Crystal  Symmetry  Functional  Elastic modulus c$_{11}$ [GPa]  Elastic modulus c$_{12}$ [GPa]  Elastic modulus c$_{13}$ [GPa]  Elastic modulus c$_{22}$ [GPa]  Elastic modulus c$_{23}$ [GPa]  Elastic modulus c$_{33}$ [GPa]
NiTbGe$_{2}$  Cmcm  DFT (r2SCAN)  155  81.3  71.7  176  109  157